DFT results

At the r2SCAN meta-GGA level, rhombohedral ZnPd6Ca2B (#166) shows a states at the Fermi level of 0.27 per eV per atom.